Computed values

MgMnO₆Sc₂ (No. 148), (112̄0)-oriented surface, thickness t = 5.3 Å
functional: hybrid DFT (HSE06)
ionization potential: 7.14 eV